First-principles data

Positive charge carriers (holes) in BaCu2P4 (Fddd) was studied in r²SCAN + SOC (remark: The undoped crystal's own electrons and holes change the coefficient by 10 μV/K or more up to 10²¹ per cm³ at 300 K, up to 10²¹ at 600 K and up to 10²¹ at 900 K, and the second set's often at heavier doping and lower temperature too. Those values, of which some even have their sign reversed, hang on the overlap, and on giving electrons and holes the same relaxation time. r2SCAN can close a real gap. HSE06 gives these bands no gap), where its Seebeck coefficient α for a doping density of 1e+18/cm³ at room temperature equals -1 uV/K, its Seebeck coefficient α for a doping density of 1e+19/cm³ at room temperature equals -1 uV/K, its Seebeck coefficient α for a doping density of 1e+20/cm³ at room temperature equals 3 uV/K and its Seebeck coefficient α for a doping density of 1e+21/cm³ at room temperature equals 19 uV/K.
Negative charge carriers (e⁻) in SrCdBi2 (I4/mmm) was studied in HSE06 + SOC, where its Seebeck coefficient α for a doping density of 1e+18/cm³ at room temperature equals -107 uV/K, its Seebeck coefficient α for a doping density of 1e+19/cm³ at room temperature equals -107 uV/K, its Seebeck coefficient α for a doping density of 1e+20/cm³ at room temperature equals -106 uV/K and its Seebeck coefficient α for a doping density of 1e+21/cm³ at room temperature equals -22 uV/K.
Within r²SCAN + SOC, positive charge carriers (holes) in zinc-blende GaN is found to have a Seebeck coefficient α for a doping density of 1e+18/cm³ at room temperature of 631 uV/K, a Seebeck coefficient α for a doping density of 1e+19/cm³ at room temperature of 433 uV/K, a Seebeck coefficient α for a doping density of 1e+20/cm³ at room temperature of 240 uV/K and a Seebeck coefficient α for a doping density of 1e+21/cm³ at room temperature of 82 uV/K.
Within r²SCAN + SOC, electrons in Cs2NaHoCl6 (Fm-3m) is found to have a Seebeck coefficient α for a doping density of 1e+18/cm³ at room temperature of -614 uV/K, a Seebeck coefficient α for a doping density of 1e+19/cm³ at room temperature of -417 uV/K, a Seebeck coefficient α for a doping density of 1e+20/cm³ at room temperature of -228 uV/K and a Seebeck coefficient α for a doping density of 1e+21/cm³ at room temperature of -89 uV/K.